Simulation summary

Compound  Symmetry  Functional  Magnetization M [μB per atom]
TlNbV₂O₈  Pbcm, no. 57  r2SCAN  0.0
Sn₄Ge₄Cl₃F₁₃  P1, no. 1  r²SCAN+rVV10  0.0